## SrAu2 (space group I41/amd)
r2SCAN results
mean atoms-in-molecules (AIM) charge on Sr: 1.48 e
mean atoms-in-molecules (AIM) charge on Au: -0.74 e

## monoclinic Sc$_3$Cu$_2$Al$_4$ (space group #12)
r2SCAN results
mean atoms-in-molecules (AIM) charge on Sc: 1.46 e
mean atoms-in-molecules (AIM) charge on Cu: -1.83 e
mean atoms-in-molecules (AIM) charge on Al: -0.18 e

## RbScSe2 (space group P63/mmc)
r2SCAN+rVV10 results
mean atoms-in-molecules (AIM) charge on Rb: 0.78 e
mean atoms-in-molecules (AIM) charge on Sc: 1.83 e
mean atoms-in-molecules (AIM) charge on Se: -1.30 e

## monoclinic Na$_2$FeIO$_6$ (space group #14)
r2SCAN results
mean atoms-in-molecules (AIM) charge on Na: 0.89 e
mean atoms-in-molecules (AIM) charge on Fe: 1.94 e
mean atoms-in-molecules (AIM) charge on I: 3.66 e
mean atoms-in-molecules (AIM) charge on O: -1.23 e